Simulation summary

According to HSE06 hybrid DFT, Cs3LuH6 [I4/m] has a magnetic moment of 0.00 Bohr magnetons per atom.
According to rev-vdW-DF2, Sb2AsI9Br6Cl18 [P-1] has a magnetic moment of 0.00 Bohr magnetons per atom.
According to r2SCAN meta-GGA, HgW2Se2S2 [P-3m1] has a magnetic moment of 0.00 Bohr magnetons per atom.
According to r²SCAN+rVV10, cubic perovskite SrNbO3 has a magnetic moment of 0.00 Bohr magnetons per atom.
According to r2SCAN meta-GGA, Ag5CrF8 [Pnnm] (remark: the magnetic order is undecided) has a magnetic moment of 0.21 Bohr magnetons per atom.
At the r2SCAN meta-GGA level, CsCa3Ir [P21/c] shows a magnetic moment of 0.00 Bohr magnetons per atom.
At the r2SCAN meta-GGA level, MgAl2O4 [P213] shows a magnetic moment of 0.00 Bohr magnetons per atom.
According to r2SCAN meta-GGA, Ca4Pd4GeSb [C2/m] has a magnetic moment of 0.00 Bohr magnetons per atom.